r2SCAN+rVV10 shifted to the HSE06 gap predicts that C$_{10}$H$_{8}$N$_{4}$O$_{14}$SYb$_{2}$ in C2/c has a direct absorption onset at α = 1 μm⁻¹ of 3.97 eV, a theoretical optical absorption onset relative to E$_{g}$ of 0.07 eV, a direct absorption onset at α = 10 μm⁻¹ of 6.92 eV, a direct-transition absorption coefficient α(589 nm) of 0.00 per μm and a limiting efficiency of a 0.5-micrometre-thick solar cell based on the direct absorption spectrum of 0.0 %.
r2SCAN shifted to the HSE06 gap gives the indium vanadium oxide In$_{3}$VO$_{7}$ in Cmcm a direct absorption onset at α = 1 μm⁻¹ of 3.03 eV, a theoretical optical absorption onset relative to E$_{g}$ of 0.37 eV, a direct absorption onset at α = 10 μm⁻¹ of 3.27 eV, a direct-transition absorption coefficient α(589 nm) of 0.00 per μm and a limiting efficiency of a 0.5-micrometre-thick solar cell based on the direct absorption spectrum of 4.0 %.